compound; space group; case; method; result
calcium gallium silicide (Ca₃Ga₄Si₂); C2/m; -; DFT-r2SCAN; density of electronic states g(E) within roughly 0.2 eV on either side of the Fermi level 0.262 states/eV per atom
Cs₂N₂F; C2/m; -; DFT-PBEsol; density of electronic states g(E) within roughly 0.2 eV on either side of the Fermi level 0.478 states/eV per atom
CuGaOTe; P4/nmm; on the lattice of CuAlOTe; DFT-r2SCAN; density of electronic states g(E) within roughly 0.2 eV on either side of the Fermi level 0.370 states/eV per atom
Zr₄HfSiN₂; P6̄m2; +2.4% biaxial strain in the (0001) plane, other dimensions held; r²SCAN+SOC; "density of electronic states g(E) within roughly 0.2 eV on either side of the Fermi level 0.625 states/eV per atom; strain energy 20.39 meV per atom; mean in-plane normal stress in the tension-positive convention 7.692 GPa"
lead germanide (PbGe₃); P3m1; -; DFT-PBEsol; density of electronic states g(E) within roughly 0.2 eV on either side of the Fermi level 0.428 states/eV per atom
Cr2Ir3Pt3; Fmmm; on the lattice of Cr2Co3Ir3; HISS; "density of electronic states g(E) within roughly 0.2 eV on either side of the Fermi level 0.405 states/eV per atom; degree of spin polarisation around E_F 39.17 %; maximum atom-resolved spin moment 3.002 Bohr magnetons"
W; -; -2.25% uniaxial strain along [111]; DFT-HSE06; "density of electronic states g(E) within roughly 0.2 eV on either side of the Fermi level 0.280 states/eV per atom; average v_F 10.31 10⁵ m/s"
Ca₂PdRh₃Ge₂P₂; C2; -; DFT-HSE06; density of electronic states g(E) within roughly 0.2 eV on either side of the Fermi level 0.354 states/eV per atom
gadolinium molybdenum oxide (Gd₂MoO₂); I4/mmm; +2% uniaxial strain along [001]; DFT-PBEsol; "density of electronic states g(E) within roughly 0.2 eV on either side of the Fermi level 0.789 states/eV per atom; degree of spin polarisation around E_F -76.49 %; maximum atom-resolved spin moment 6.801 Bohr magnetons; strain energy 1.436 meV per atom; applied uniaxial stress (σ > 0 for tension) 1.070 GPa"
HfZrIr2Co2In2; P-4m2; -; PBEsol+SOC; "density of electronic states g(E) within roughly 0.2 eV on either side of the Fermi level 0.390 states/eV per atom; maximum atom-resolved spin moment 0.966 Bohr magnetons; largest single-atom μ_orb (magnitude) 0.026 Bohr magnetons"
intermetallic RuNi₃Al₄; P4/mmm; -; r²SCAN+rVV10; density of electronic states g(E) within roughly 0.2 eV on either side of the Fermi level 0.353 states/eV per atom
CaMoF6; Fm-3m; -; DFT-r2SCAN; "density of electronic states g(E) within roughly 0.2 eV on either side of the Fermi level 0.942 states/eV per atom; degree of spin polarisation around E_F 100 %; maximum atom-resolved spin moment 1.748 Bohr magnetons"